{"formula": "monoclinic CoZr2Si2", "sg": "C2/m", "case": "-1% uniaxial strain along [100]", "xc": "PET-OMat-S (machine-learned potential)", "atomic volume [Å3/atom]": 16.0}
{"formula": "cubic VAlSr2O6", "sg": "Fm-3m", "xc": "DFT-HSE06", "calculated band gap [eV]": 2.64}